Computed values

DFT (LDA) predicts that rutile SnO2 (-2% biaxial strain in the (110) plane) has a theoretical lowest direct band-gap energy E_dir of 1.345 eV. In the lab, SnO2 (P42/mnm) shows a band gap of 3.5 eV (n-type electrode).
SCAN predicts that cubic PbTiO3 (Pm-3m) (started as Pmmm) has a theoretical lowest direct band-gap energy E_dir of 2.018 eV.